Within GGA-PBEsol, a (110)-oriented surface of MoMnFeGa [No. 216] (4.1 Å slab) is found to have a calculated band gap of 0.00 eV.